CoCuTiW (Pmmm, #47), +1% [001] uniaxial strain by PBEsol => volume per atom 13 A^3/atom